Calculated properties

Within HISS, the (11-20) surface plane of ZrCuSn (P6_3mc) (6.6 Å thick film) is found to have a calculated energy gap of 0.00 eV.

Within PBEsol, the (010) surface of In2AsSb (C2/m) (10.1 Å film) is found to have a density of states N(E) averaged over approximately EF ± 0.2 eV of 0.319 states/eV per atom.

The (001) surface plane of Cu2Al (Cmcm) (10.6 Å thick film) was studied in r2SCAN, where its calculated energy gap equals 0.00 eV.

Within HSE06, Mg replacing Mo (Mg_Mo) in Cr3Si-type Mo3Sn (site fraction 1/24) is found to have an energy of substitution of 0.84 eV.

Within HSE06, YHfCu4 (P4/mmm) (remark: doubtful: it includes the strain energy of another functional's geometry) is found to have a formation energy from the elements of -0.14 eV per atom.

Within PBEsol, Zr replacing Lu (Zr_Lu) (site 2 of 3) in YLuO3 (Cm) (site fraction 1/6) is found to have an energy of substitution of 1.88 eV.

Within HSE06, the (10-10) surface plane of Mn2AlO6 (P-31m) (12.2 Å thick film) is found to have a largest on-site spin moment of 2.666 Bohr magnetons.

Within PET-OMAD-S (machine-learned potential), La3Sb (Pm-3m) is found to have a formation energy from the elements of -0.75 eV per atom.

The (11-20) surface plane of BaPd2Ge (R-3m) (6.5 Å thick film) was studied in PBEsol, where its γ_surf equals 0.93 J m-2.

Within SevenNet-l3i5+D3(BJ) (machine-learned potential), In2Al2As2PSb (Cm) is found to have a volume per atom of 26.2 Å³ per atom.

Within r2SCAN, Be replacing Al (Be_Al) (next to 4 As) in InAl3As3Sb (Pm) (site fraction 1/12) is found to have an energy of substitution of 1.31 eV.

Within HSE12s, Au substituting for Sn in hexagonal Mn3Sn (P63/mmc) (1 in 6) is found to have a density of states N(E) averaged over approximately EF ± 0.4 eV of 0.391 states/eV per atom, a spin polarisation in the vicinity of the Fermi level of -52.76 %, a total magnetization of the cell of 77.15 Bohr magnetons and a largest on-site spin moment of 4.402 Bohr magnetons.